Simulation summary

When a defect pair of an aluminum vacancy defect and a tellurium-for-arsenic substitution in cubic AlAs (most stable geometry for each charge state) is calculated with HSE06 hybrid DFT (remark: the spin is unsure; it may have changed its form; not checked against measurements), the change in formation energy at -2% biaxial strain in the (001) plane in the most favourable orientation (charge 0) is -93 meV.